Computed values

hybrid DFT (HSE06) predicts that Tc on Hf's site in monoclinic HfO2 (P21/c) (charge +2, spin 1/2, about C1 symmetry, nucleus: O with 1 Tc at 1.82 Å and 2 Hf at 2.24 to 2.25 Å, 1.82 Å from the atom with the most spin) has a ¹⁷O A-tensor eigenvalue of smallest magnitude of 6.64 MHz, an intermediate-magnitude principal value of the ¹⁷O hyperfine tensor of 21.1 MHz, an oxygen-17 hyperfine interaction tensor eigenvalue farthest from zero of -22.4 MHz and a core spin-polarisation contribution to A_iso(¹⁷O) of 1.19 MHz.